Calculated properties

Ti3Al (P63/mmc); r2SCAN meta-GGA; highest zone-centre line's slope with pressure 4.43 cm⁻¹ per GPa; highest zone-centre line's Grüneisen parameter 1.68; highest Raman-active line's slope with pressure 4.43 cm⁻¹ per GPa; least Grüneisen parameter of a zone-centre line above 50 cm⁻¹ 0.60; bulk modulus under hydrostatic pressure 121 GPa; highest vibration at Γ, without the longitudinal shift 320 cm⁻¹